## CaCo2Si3 (space group P6/mmm)
PBE results
magnetic moment per atom: 0.0 Bohr magnetons per atom

## MnBi2Te4 (space group No. 166), ε_biax = -1.5% in the (0001) plane
rev-vdW-DF2 results
magnetic moment per atom: 0.7 Bohr magnetons per atom

## TiTaO4 (space group No. 65)
LDA+U results
magnetic moment per atom: 0.1 Bohr magnetons per atom

## HFeSe2 (space group Pnnm), +2.4% biaxial strain in the (001) plane
PBEsol results
magnetic moment per atom: 0.2 Bohr magnetons per atom

## Ba2LaNi3O7 (space group Pmmm)
optB88-vdW results
magnetic moment per atom: 0.2 Bohr magnetons per atom

## TiV2NbO8 (space group Pmmm), at 20 GPa
r2SCAN results
magnetic moment per atom: 0.2 Bohr magnetons per atom

## BaMnF5 (space group P212121)
r2SCAN results
magnetic moment per atom: 0.6 Bohr magnetons per atom

## Mo3ReS4Se4 (space group P3m1)
PBE+D3(BJ) results
magnetic moment per atom: 0.0 Bohr magnetons per atom

## FeNbSe4 (space group P2/m), on the lattice of FeNbS4
rev-vdW-DF2 results
magnetic moment per atom: 0.1 Bohr magnetons per atom

## VSnS4 (space group No. 65), at 1 GPa
MS2 results
magnetic moment per atom: 0.2 Bohr magnetons per atom

## WMo2VS8 (space group P3m1), +1.5% biaxial strain in the (0001) plane
PBE results
magnetic moment per atom: 0.1 Bohr magnetons per atom

## TaMoIrCo5 (space group No. 38), under biaxial strain of +3% in the (001) plane, other dimensions fixed
PBE results
magnetic moment per atom: 0.3 Bohr magnetons per atom

## La2ScV (space group No. 25)
LDA results
magnetic moment per atom: 0.5 Bohr magnetons per atom

## Mn2Ir4HgGe (space group R-3m), -1.5% biaxial strain in the (0001) plane
PBEsol results
magnetic moment per atom: 1.0 Bohr magnetons per atom

## In2FeF4 (space group I4/mmm)
r2SCAN results
magnetic moment per atom: 0.6 Bohr magnetons per atom

## Na2NiF5 (space group No. 12)
PBE+U results
magnetic moment per atom: 0.0 Bohr magnetons per atom